{"formula": "MoCo2Ni", "sg": "P4/mmm", "xc": "DFT (LDA)", "enthalpy of formation [eV/atom]": -0.08}
{"formula": "FeC4O4", "sg": "Ibam", "xc": "r²SCAN+rVV10", "distance from O to its farthest first-shell neighbor [Å]": 1.152}
{"formula": "C10H8Cl2CuI2N2", "sg": "P-1", "case": "+1.5% strain applied along the [100] axis", "xc": "optB88-vdW", "remark": "doubtful", "electron effective mass [m_e]": 3.08}
{"formula": "ScCu3P2", "sg": "P-3m1", "case": "same cell size and shape as YCu3P2", "xc": "DFT (r2SCAN)", "elastic stiffness constant C33 [GPa]": 98.40, "elastic stiffness constant C44 [GPa]": 22.35, "Poisson's ratio νH in the Hill approximation": 0.400, "longitudinal wave speed cL in a polycrystal [km/s]": 4.565, "polycrystalline shear wave velocity [km/s]": 1.865, "Debye temperature from elastic constants [K]": 255.5}
{"formula": "C5H4N2S2", "sg": "P21/m", "xc": "HSE12s", "remark": "doubtful", "directional harmonic mean hole mass ⟨1/mh*⟩⁻¹ [m_e]": 3.238}
{"formula": "Cd4PbTe5", "sg": "R-3m", "xc": "MACE-MPA-0 (machine-learned potential)", "V/N [Å^3/atom]": 30.2}
{"formula": "SbGaCl6", "sg": "R-3", "xc": "DFT (r2SCAN)", "enthalpy of formation [eV/atom]": -1.04}
{"formula": "MgCd2ZnTe4", "sg": "R3m", "case": "-2.25% biaxial strain in the (0001) plane", "xc": "DFT-PBEsol", "V/N [Å^3/atom]": 31.5}